Calculated properties

In-doped CaTiO3 perovskite with 1 In on Ti sites and 1 interstitial hydrogen per 8 f.u. (lowest arrangement found, stress-free, space group P1, pseudocubic axes a ≤ b ≤ c, single domain at 0 K and fixed strain) was studied in DFT (LDA) (remark: the same calculation in r2SCAN+rVV10 missed its lab check; the cell is polar, so this may be a frozen ferroelectric's response; r2SCAN+rVV10 overestimates undoped CaTiO3's permittivity), where its smallest principal component of the static permittivity tensor equals 66.0, its median eigenvalue of the static permittivity tensor εs equals 93.8 and its largest principal static dielectric constant equals 148.

Within DFT (LDA), (Gd, Ta) co-doped rutile TiO2 with 1 Gd and 1 Ta on Ti sites in 16 formula units (lowest arrangement found, stress-free, space group Cm, the ideal rutile cell's axes a ≤ b, single domain at 0 K and fixed strain) (remark: the same calculation in r2SCAN+rVV10 missed its lab check; the rutile cell can't hold a distortion that may lower it; a very soft mode makes the permittivity uncertain along one axis; functionals disagree on how polar it is; the cell is polar, so this may be a frozen ferroelectric's response; undoped rutile TiO2 comes out much too soft) is found to have a smallest principal component of the static permittivity tensor of 169, a median eigenvalue of the static permittivity tensor εs of 415 and a largest principal static dielectric constant of 1110.

Within r2SCAN+rVV10 with PBEsol's Born charges and ε∞, perovskite BaTiO3 with 1 substitutional Zn_Ti and 1 V_O in 8 formula units (lowest arrangement found, stress-free, space group Cm, pseudocubic axes a ≤ b ≤ c, single domain at 0 K and fixed strain) (remark: this method missed its lab check; the cell is polar, so this may be a frozen ferroelectric's response) is found to have a smallest principal component of the static permittivity tensor of 29.6, a median eigenvalue of the static permittivity tensor εs of 76.0 and a largest principal static dielectric constant of 95.5.

Within DFT (LDA), the Ca4Zr3O10 member of the Ruddlesden-Popper homologous series ((001) film at -2% biaxial strain, space group P21/c, the ideal Ruddlesden-Popper cell's axes a ≤ b, single domain at 0 K and fixed strain) (remark: not checked against measurements; the Ruddlesden-Popper cell can't hold tilts that may lower it) is found to have a smallest principal component of the static permittivity tensor of 23.0, a median eigenvalue of the static permittivity tensor εs of 27.8 and a largest principal static dielectric constant of 45.8.

Within DFT (LDA), rock-salt MgO with 2 Y for Mg and 1 Mg vacancy in 16 formula units (lowest arrangement found, stress-free, space group C2, pseudocubic axes a ≤ b ≤ c, single domain at 0 K and fixed strain) (remark: the same calculation in r2SCAN+rVV10 missed its lab check; r2SCAN+rVV10 misses the rise in permittivity seen in real (Be,Mg)O films) is found to have a smallest principal component of the static permittivity tensor of 11.5, a median eigenvalue of the static permittivity tensor εs of 12.9 and a largest principal static dielectric constant of 14.3.

Within r2SCAN+rVV10 with PBEsol's Born charges and ε∞, (B, N)-codoped rock-salt MgO (1 B replacing Mg, 1 N replacing O, 16 formula units) (lowest arrangement found, stress-free, space group Cm, pseudocubic axes a ≤ b ≤ c, single domain at 0 K and fixed strain) (remark: this method missed its lab check; r2SCAN+rVV10 misses the rise in permittivity seen in real (Be,Mg)O films) is found to have a smallest principal component of the static permittivity tensor of 9.39, a median eigenvalue of the static permittivity tensor εs of 9.85 and a largest principal static dielectric constant of 10.3.

Sr5Ti4O13 in the Ruddlesden-Popper structure with lanthanum and sodium dopants on strontium sites (1 La and 1 Na in 2 formula units) (lowest arrangement found, stress-free, space group C2, the ideal Ruddlesden-Popper cell's axes a ≤ b, single domain at 0 K and fixed strain) was studied in DFT (LDA) (remark: the same calculation in r2SCAN+rVV10 missed its lab check; a very soft mode makes the permittivity uncertain along one axis; functionals disagree on whether it's polar; the cell is polar, so this may be a frozen ferroelectric's response; its symmetry isn't settled), where its smallest principal component of the static permittivity tensor equals 27.7, its median eigenvalue of the static permittivity tensor εs equals 150 and its largest principal static dielectric constant equals 196.

Within DFT (PBEsol), a rutile TiO2 supercell (16 formula units) with 1 Sc substituting for Ti and 1 Cl for O (lowest arrangement found, stress-free, space group Cm, the ideal rutile cell's axes a ≤ b, single domain at 0 K and fixed strain) (remark: the same calculation in r2SCAN+rVV10 missed its lab check; the rutile cell can't hold a distortion that may lower it; the cell is polar, so this may be a frozen ferroelectric's response; undoped rutile TiO2 comes out much too soft) is found to have a smallest principal component of the static permittivity tensor of 33.4, a median eigenvalue of the static permittivity tensor εs of 166 and a largest principal static dielectric constant of 252.